GeO2 (germanium dioxide) [Pnma, orthorhombic], (100) surface plane, 9.7 Å film by TASK → electron affinity 2.94 eV
In1 Sc1 Se2 [R3m, rhombohedral], (11-20) surface plane, 9.6 Å film by LDA → electron affinity 4.13 eV
As1 K1 O6 Se1 [P312, trigonal], (11-20) surface plane, 4.8 Å film by HSE06 → electron affinity 3.10 eV
ordered Mg0.25Zn0.75S0.25Se0.75 [Cm, monoclinic], (010) surface plane, 8.0 Å film by r²SCAN → electron affinity 3.35 eV
fluorite neptunium dioxide, (110) surface plane, 3.8 Å film by r²SCAN → electron affinity 3.42 eV
AlNbO4 (aluminum niobate) [P2/c, monoclinic], (001) surface plane, 4.9 Å film by TASK → electron affinity 3.29 eV
Ni1 O4 Ta1 [I4_1md, tetragonal], (110) surface plane, 4.6 Å film by PBEsol → electron affinity 6.38 eV
Ge2 Si1 Sn3 [I-4m2, tetragonal], (100) surface plane, 8.6 Å film, hydrogen-capped by PBEsol+D3 → electron affinity 3.68 eV
Mg1 P2 Zn2 [P-3m1, trigonal], (11-20) surface plane, 3.9 Å film by r²SCAN → electron affinity 3.39 eV
As1 Br1 S1 [P2_1/m, monoclinic], 2D slab, 1 layer by LDA → electron affinity 4.88 eV
Cl1 Sb1 Se1 [R-3m, rhombohedral], 2D slab, 1 layer by HSE06+D3 (remark: doubtful) → electron affinity 5.13 eV
SrS2O6 (strontium dithionate), 2D slab by LDA → electron affinity 2.61 eV
Ga2AsSb [Pmn21], (100) surface, 8.3 Å film by HISS → electron affinity 3.75 eV
BaRuPtO6 [P312], (11-20) surface, 5.3 Å film by PBEsol → electron affinity 5.63 eV
ordered BaSe0.5Te0.5 [P4/mmm, tetragonal], (110) surface plane, 16.9 Å film by PBEsol → electron affinity 2.77 eV
ordered K0.5Na0.5HgBr3 [R-3, rhombohedral], (11-20) surface plane, 14.2 Å film by EV93 → electron affinity 3.65 eV
ReTe2 (rhenium ditelluride), point defect V_Te^× (site 3 of 4) in a sheet, 36-atom cell by PBEsol → electron affinity 3.81 eV
VMoO5 (vanadyl molybdate) [Cm, monoclinic], (010) surface plane, 7.4 Å film by r²SCAN → electron affinity 5.08 eV
Ag2 Cl6 Hf1 [P-31m, trigonal], 2D slab, 3 layers by optB88-vdW (remark: doubtful: the cell may not be fully relaxed) → electron affinity 4.57 eV
ScGaN2 [C2/m], (010) surface, 4.6 Å film by HSE12s (remark: doubtful: the cell's symmetry or starting geometry may have kept it from a lower structure) → electron affinity 3.66 eV
SiTe2 (silicon ditelluride), point defect V_Te^× (site 2 of 2) in a sheet, 24-atom cell by LDA → electron affinity 3.84 eV
Ag2 I6 Te1 [P-31m, trigonal], 2D slab, 2 layers by HISS+SOC → electron affinity 4.52 eV
ordered Ge0.5Si0.5O2 [Cmmm, orthorhombic], (010) surface plane, 9.2 Å film by LDA → electron affinity 5.60 eV
Sc3Ga2N5 [Immm], (010) surface, 4.4 Å film by HISS → electron affinity 1.93 eV